[r²SCAN+rVV10] La2NiP in Cmcm: elastic constant C44 = 23.2 GPa, elastic constant C55 = 53.8 GPa, elastic constant C66 = 15.1 GPa
[r2SCAN] CaAl3 in P63/mmc, #194: lightness in the CIE L*a*b* color space = 85, a* (CIELAB colour) = -1, CIE 1976 b* coordinate = 0.00, C* = 1
[r2SCAN] ZrMnZn17 in R3m, #160: magnetic moment per atom = 0.22 μ_B/atom
[r2SCAN] Rh3CuIn2 in P4/mmm, #123: unscreened Drude ħω_p = 4.57 eV, minimum principal-axis bare plasma energy ħω_p,min = 3.94 eV, lowest bulk plasmon energy = 12.64 eV, plasmonic quality factor −ε1/ε2 at 633 nm = 0.07, αs (opaque sample) = 41 %, luminous transmittance of a 10 nm thick film = 24 %
[r2SCAN] Mg4Rh3Cu in I4/mmm, #139: Rh 4d orbital occupancy per atom = 8.9, mean energy of the filled rhodium 4d states measured from the Fermi level = -1.86 eV, Cu 3d orbital occupancy per atom = 9.8, mean energy of the filled copper 3d states measured from the Fermi level = -3.00 eV
[r2SCAN] Hf4C2PS in P-6m2: real dielectric function ε1(633 nm) = 0.54, imaginary permittivity ε″ at 633 nm = 15
[r2SCAN] Zr3Pd4Ge2Si2 in Immm, #71: unscreened Drude ħω_p = 1.66 eV, minimum principal-axis bare plasma energy ħω_p,min = 1.04 eV, lowest bulk plasmon energy = 17.79 eV, αs (opaque sample) = 48 %, luminous transmittance of a 10 nm thick film = 23 %, spectral width of the hyperbolic regime = 0.00 eV
[r²SCAN+rVV10] SrCoB in P4/nmm, #129: plasma energy = 1.95 eV, root-mean-square Fermi velocity = 3.74 ×10⁵ m/s, ρλ = 52.6 ×10⁻¹⁶ Ω m², minimum plasma frequency = 1.49 eV, maximum plasma frequency = 2.14 eV, figure of merit ρλ along the optimal transport axis = 46.0 ×10⁻¹⁶ Ω m²
[HSE06] Ba2Ni3O8 in C2/m, #12: calculated direct band gap = 2.48 eV, calculated band gap with SOC = 2.23 eV
[r2SCAN] AlB12C2 in Cm: ΔHf = -0.11 eV per atom
[r2SCAN] Mg3Zn2In in Cmmm, #65: Mg–Zn nearest-neighbor distance = 2.83 angstrom, Mg–In nearest-neighbor distance = 2.93 angstrom
[r2SCAN] Sr2GeO4 in P21/c: energy separation between the two highest valence bands = 0.00 eV
[r2SCAN] SrFeAl9 in P63/mmc, #194: spectral width of the hyperbolic regime = 0.00 eV, mean imaginary part of the interband dielectric function from 800 to 2500 nm = 42
[r2SCAN] V3CoNi4 in I4/mmm, #139: ρλ figure of merit along the worst transport axis = 21.0 ×10⁻¹⁶ Ω m², spin polarization P of the electric current = -12 %
[r2SCAN] K4TlF5 in Immm, #71: ΔE_hull = 12 meV atom⁻¹, atomisation energy per atom = 3.70 eV per atom, ρ_calc = 3.90 g cm⁻³, ΔHf (incl. SOC) = -2.689 eV per atom
[r²SCAN+rVV10] C8H7BrO3 in C2/c, #15: ΔHf = -0.33 eV per atom